First-principles data

β-TeO3 was studied in DFT (r2SCAN), where its total magnetic moment per atom equals 0.00 Bohr magnetons per atom.